Calculated properties

Within r²SCAN, a Sb-on-Sn substitution in ordered Sn0.5Ge0.25Si0.25O2 (C2) (1 in every 4 substituted) is found to have a net magnetic moment of the simulation cell (spin only) of 1 μB and a maximum spin magnetic moment on a single atom of 0.230 μB.